First-principles data

| Crystal | Symmetry | experiment | Theory | Density [g/cm³] | Energy above competing phases [meV/atom] | Cohesive energy [eV/atom] |
|---|---|---|---|---|---|---|
| GaTe | P-3m1 | GaTe (monoclinic, C2/m): density 5.44 g/cm³ | r²SCAN | 5.11 | 8 | 2.99 |